According to HSE06, a vacancy of Zr in monoclinic ZrO2 in P21/c (charge -3, spin 1/2, about C1 symmetry, nucleus: Zr with 7 O at 2.04 to 2.29 Å, 2.06 Å from the atom with the most spin) (remark: this charge is never the stable one; the sign means little, as η is near 1) has a quadrupole coupling eQVzz/h of ⁹¹Zr of 24.1 MHz and a field-gradient asymmetry η of 0.95.
According to HSE06, a titanium dopant on a hafnium site in HfZrO₄ in Pc (polar orthorhombic phase, Hf and Zr in alternate (001) planes, charge +1, spin 1/2, about C1 symmetry, nucleus: Zr with 7 O at 2.03 to 2.29 Å, 2.29 Å from the atom with the most spin) (remark: not checked against measurements; a lower, rearranged state exists) has a quadrupole coupling eQVzz/h of ⁹¹Zr of -38.3 MHz and a field-gradient asymmetry η of 0.45.